Task: estimate the DFT-HSE06 result for monoclinic Ge₄S₇O (Cm, no. 8) (remark: doubtful: it includes the strain energy of another functional's geometry).
Answer: GeS₂–GeO₂ mixing energy (P63mc endmembers as reference) 74.51 meV/atom